the reaction Ti(NH3)Cl4* → Ti(HCl)(NH2)Cl3* on N/Ti-terminated TiN(100)
functional: RPBE//rev-vdW-DF2
remark: this method puts whole depositions too far uphill
ΔE_rxn (species adsorbed separately): 1.32 eV

Ru(0001) with a (2×2) overlayer of 0.25 ML O in hcp hollow sites, reaction aniline → NHPh* + H* (by N-H scission, with the H going to the surface's O), 1.01 nm² cell
functional: optB88-vdW//r2SCAN+rVV10
remark: not checked against measurements
energy change of reaction from isolated reactants to adsorbed products: -0.83 eV

the reaction C2* → 2 C* on Si-terminated TiSi(210) (axes b < c < a)
functional: rev-vdW-DF2
remark: not checked against measurements; the surface itself rearranges
ΔE_rxn (species adsorbed separately): 0.84 eV

amorphous TiO2 with 4.1 OH/nm², reaction [C6H5N]H* + Ru(EtCp)2 → [C6H5N]Ru(EtCp)* + EtCpH (Ru(EtCp)2 = bis(ethylcyclopentadienyl)ruthenium) at a full inhibitor layer of aniline (bound by aniline + OH* → C6H6N* + H2O; 2.7 per nm²), 1.46 nm² cell
functional: HSE06-D3(BJ)//r2SCAN+rVV10
remark: not checked against measurements; one patch of a glass that a learned potential made; the separated products may be too high
overall reaction energy, separated reactants to separated products: 1.47 eV

(2×1)-reconstructed Si(100) carrying one H on every dimer atom, etch step (*Si)2(*SiH)SiF + F2(g) → (*Si)2SiF2 + *SiHF (F2 breaking the Si-Si dimer bond), 1.18 nm² cell
functional: r2SCAN+rVV10
remark: not checked against measurements
E(product) − E(separated reactants): -8.21 eV
ΔE (separated reactants → product, best site): -8.27 eV

a-Si3N4 with an areal density of 4.3 per nm² for NH2 and 4.3 per nm² for NH, reaction Mo(CO)6 → Mo(CO)5* + CO at a full inhibitor layer of butyltrihydroxysilane (bound by Si(nBu)(OH)3 + NH2* → SiC4H11O3* + NH3; 3.4 per nm²), less one molecule per cell,, 1.16 nm² cell
functional: ωB97M-V//r2SCAN+rVV10
remark: not checked against measurements; its edge-sharing tetrahedra may be unusually reactive; one patch of a glass that a learned potential made; the reference layer relaxed to a lower form; the slab has a lower form
energy change of reaction from isolated reactants to adsorbed products: 0.54 eV
overall reaction energy, separated reactants to separated products: 0.44 eV

the reaction Si2H6* → 2 SiH3* on Si/Ti-terminated C54-TiSi2(131) (axes a < b < c)
functional: optB88-vdW//rev-vdW-DF2
remark: not checked against measurements
ΔE_rxn (species adsorbed separately): -1.15 eV

OSG (SiCOH) with two methyl groups per three Si atoms (modeled as Si27C18O45H54), reaction Si-CH3 + HF → Si-F + CH4 of one molecule with one Si-CH3 bond, at one 1.84 Å bond picked as typical, with the attacked Si bonded to 3 O and 1 C, and the leaving C to 3 H and 1 Si at angles of 110°, 111° and 111° to the bond
functional: r2SCAN+rVV10
remark: this method missed its lab check on reaction energies; the glass is a bond-switching model
energy of reaction (referenced to the free gas and pristine glass, with the byproduct desorbed to the gas phase, negative when favorable): -1.50 eV

elementary step *ZnCl + *H → *Zn + *HCl over Cu(111)
functional: rev-vdW-DF2
remark: this method puts whole depositions too far uphill
ΔE_rxn (species adsorbed separately): 1.27 eV

amorphous SiO2 with 4.1 OH per nm², reaction [C6H4N3]* + Hf(NMe2)4 → NMe2* + [C6H4N3]Hf(NMe2)3 (Hf(NMe2)4 = tetrakis(dimethylamido)hafnium) at a full inhibitor layer of benzotriazole (bound by benzotriazole + OH* → C6H4N3* + H2O; 2.1 per nm²), 1.45 nm² cell
functional: r2SCAN+rVV10
remark: not checked against measurements; one patch of a glass that a learned potential made; the slab has a lower form
energy change of reaction from isolated reactants to adsorbed products: -1.69 eV
overall reaction energy, separated reactants to separated products: -0.51 eV

elementary step Al(CH3)2BrCl* → Al(CH3)BrCl* + CH3* on Al3Sc(111) with mixed Al/Sc termination
functional: optB88-vdW//rev-vdW-DF2
remark: this method puts whole depositions too far uphill
ΔE_rxn (species adsorbed separately): -0.27 eV

CNH* → NH* + C* on Si-terminated NiSi2(111)
functional: r2SCAN+rVV10//rev-vdW-DF2
remark: not checked against measurements
ΔE_rxn (species adsorbed separately): 1.31 eV